Calculated properties

Formula, System, Method, Remark, Adsorption energy E_ads of the reactant (negative = exothermic) [eV]
α-cristobalite SiO2(101) with 4.9 single silanols per nm², "reaction O-AlBr2* + H → O-AlBr* + HBr (ligand's removal by a hydrogen atom; following O-H* + AlBr3 → O-AlBr2* + HBr; the grafted Al is bonded to one O and one OH of the surface), 1.63 nm² cell", rev-vdW-DF2//r2SCAN+rVV10, not checked against measurements; no other adsorption site was searched, -0.11